According to DFT (r2SCAN), NaAu(IO3)4 [P2_1/c] has a main component V_zz of the EFG tensor at Au of 6.73 ×10²¹ V/m² and a η_Q(Au) of 0.09. According to r²SCAN with HSE06 band edges, Ti at the Nb position (Ti_Nb) in Ca2LaNbO6 [R3] has a (0/-1) thermodynamic transition level above the valence band edge of 1.32 eV and a (0/-1) thermodynamic transition level below the conduction band edge of 4.01 eV. At the r²SCAN+SOC level, CrAsTe [Pca2_1] shows a Cr orbital moment for magnetization along the c axis of -0.009 μB, an As orbital moment for magnetization along the c axis of 0.002 μB, a Te orbital moment for magnetization along the c axis of 0.005 μB, an orbital moment of Cr for a-axis magnetisation of -0.009 μB, an orbital moment of As for a-axis magnetisation of 0.002 μB and an orbital moment of Te for a-axis magnetisation of 0.005 μB. At the DFT (r2SCAN) level, Zr2PtZn16 [R3m] shows a main component V_zz of the EFG tensor at Pt of -5.86 ×10²¹ V/m² and a η_Q(Pt) of 0.00. According to r²SCAN+rVV10, MgHgSe2 [P3m1] has a root-mean-square displacement of Mg along one axis at 0 K of 0.063 Å, a root-mean-square displacement of Hg along one axis at 0 K of 0.049 Å and a root-mean-square displacement of Se along one axis at 0 K of 0.048 Å. At the DFT (r2SCAN) level, IrSn [P6/mmm] shows a main component V_zz of the EFG tensor at Ir of 17.9 ×10²¹ V/m², a η_Q(Ir) of 0.85, a magnitude of the Ir quadrupole coupling constant of 354 MHz and a highest Ir NQR frequency of 197 MHz. At the DFT (r2SCAN) level, Y3CrC3 [Cmcm] shows a stiffness constant D in the magnon dispersion E = Dq² of 684 meV Å² and an exchange stiffness coefficient of 1.4 pJ/m. At the DFT (r2SCAN) level, CsOsWO6 [Imma] shows a main component V_zz of the EFG tensor at Os of -15.4 ×10²¹ V/m² and a η_Q(Os) of 0.14. At the DFT (r2SCAN) level, LuIr3B2 [P6/mmm] shows a magnitude of the Ir quadrupole coupling constant of 344 MHz, a highest Ir NQR frequency of 179 MHz, a main component V_zz of the EFG tensor at B of -0.35 ×10²¹ V/m², a magnitude of the B quadrupole coupling constant of 0.346 MHz and a highest B NQR frequency of 0.173 MHz. At the r²SCAN+SOC level, Nb6MnAl2 [P-62m] shows a Mn orbital moment for magnetization along the c axis of 0.007 μB. At the HSE06+SOC level, electrons in Sn5Se7 [C2/m] shows a Seebeck coefficient at 900 K and a carrier concentration of 1e+18 cm⁻³ of 8 μV/K, a Seebeck coefficient at 900 K and a carrier concentration of 1e+19 cm⁻³ of 7 μV/K and a Seebeck coefficient at 900 K and a carrier concentration of 1e+20 cm⁻³ of 2 μV/K. At the r²SCAN with HSE06 band edges level, Cl at the O position (Cl_O) in Ba2Sn3O8 [C2/m] (site 4i at 0.4 0 0.52, in the growth that favours it most) (remark: further charges may be stable) shows a formation energy with the Fermi level at midgap of 0.28 eV. At the r²SCAN+SOC level, MnRhZn2 [I4/mmm] shows a Mn orbital moment for magnetization along the c axis of 0.012 μB, a Rh orbital moment for magnetization along the c axis of 0.019 μB, an orbital moment of Mn for a-axis magnetisation of 0.013 μB and an orbital moment of Rh for a-axis magnetisation of 0.027 μB. At the hybrid DFT (HSE06) level, RuIrO4 [Cmmm] shows a calculated E_gap of 0.10 eV. According to r²SCAN+SOC, Ti4Fe2Si5 [Ibam] has an orbital moment of Fe for a-axis magnetisation of 0.045 μB and a Fe orbital moment for magnetization along the c axis of 0.046 μB. According to DFT (r2SCAN), Zr3TcHg2 [P4/mmm] has a magnitude of the Hg quadrupole coupling constant of 88.6 MHz and a highest Hg NQR frequency of 44.5 MHz. According to DFT (r2SCAN), CuAuNb2S4 [P-3m1] has a main component V_zz of the EFG tensor at Au of -40.7 ×10²¹ V/m² and a η_Q(Au) of 0.00. At the r²SCAN+rVV10 level, the 197Au Mössbauer spectrum of La2AuN [Pnma] shows an electric quadrupole splitting at the gold nucleus of -1.34 mm/s, a main component V_zz of the EFG tensor at Au of -11.4 ×10²¹ V/m² and a η_Q(Au) of 0.81. At the DFT (r2SCAN) level, CoPt4Cu2 [Cmmm] shows a η_Q(Co) of 0.39. At the GW (G₀W₀@r²SCAN) level, Cu2MoO4 [Fddd] shows a calculated E_gap of 2.68 eV. According to r²SCAN+SOC, HfMoMn4 [F-43m] has a magnetic anisotropy constant K of 0.93 MJ/m³ and a magneto-crystalline anisotropy energy E_MCA of 0.13 meV per magnetic atom. According to DFT (r2SCAN), La3IrC4 [C2/m] has a main component V_zz of the EFG tensor at Ir of -59.7 ×10²¹ V/m², a η_Q(Ir) of 0.22, a magnitude of the Ir quadrupole coupling constant of 1178 MHz and a highest Ir NQR frequency of 593 MHz. At the r²SCAN+SOC level, Sr3V2H2O5 [Immm] shows a magnetic anisotropy constant K of 0.017 MJ/m³ and a magneto-crystalline anisotropy energy E_MCA of 0.0076 meV per magnetic atom. At the r²SCAN+SOC level, La2MnRh2 [Immm] shows a Mn orbital moment for magnetization along the c axis of 0.015 μB and a m_L(Mn) with the spin axis along [0.93 1 0] of 0.007 μB. According to r²SCAN+SOC, V14WFe [Cmmm] has an orbital moment of W for a-axis magnetisation of -0.007 μB, an orbital moment of Fe for a-axis magnetisation of 0.035 μB, an orbital moment μ_L of W for b-axis magnetisation of -0.008 μB and an orbital moment μ_L of Fe for b-axis magnetisation of 0.041 μB. According to r²SCAN+SOC, PtSi3P2 [P1] (remark: The undoped crystal's own electrons and holes change the coefficient by 10 μV/K or more up to 10¹⁹ per cm³ at 900 K, and the second set's often at heavier doping and lower temperature too. Those values hang on the gap, and on giving electrons and holes the same relaxation time. r2SCAN usually makes a gap too narrow. HSE06 gives these bands a gap of 1.00 eV) has a thermopower S at 300 K (undoped, direction of third-highest electrical conductivity) of 465 μV/K. According to r²SCAN shifted to the HSE06 gap, Ba2ZnF8 [C2/m] has a direct absorption coefficient at 589 nm of 7.4 per μm. At the r²SCAN+SOC level, ScNi8 [I4/mmm] shows a magnetic anisotropy constant K of 0.18 MJ/m³, a magneto-crystalline anisotropy energy E_MCA of 0.014 meV per magnetic atom, an anisotropy field B_a of 0.89 T, a dimensionless magnetic hardness (κ) of 0.95 and an upper bound on (BH)_max of 49 kJ/m³. At the r²SCAN+rVV10 and r²SCAN level, SnBr2 [Pnma] shows an electron polaron effective mass of 1.8 m_0. According to DFT (r2SCAN), the 197Au Mössbauer spectrum of SrAuAl2 [Cmcm] has an electric quadrupole splitting at the gold nucleus of 2.16 mm/s, a main component V_zz of the EFG tensor at Au of 18.6 ×10²¹ V/m² and a η_Q(Au) of 0.78. At the r²SCAN+SOC level, FeCo3 [Immm] shows a magnetic anisotropy constant K of 0.16 MJ/m³, a magneto-crystalline anisotropy energy E_MCA of 0.011 meV per magnetic atom, an anisotropy field B_a of 0.18 T and an upper bound on (BH)_max of 289 kJ/m³. According to r²SCAN+SOC, BaSrTiSe4 [P21/m] has an intrinsic S(900 K) along the σ_max axis of 749 μV/K, an undoped Seebeck coefficient along the second-best conducting direction at 900 K of -555 μV/K and a thermopower S at 900 K (undoped, direction of third-highest electrical conductivity) of 150 μV/K.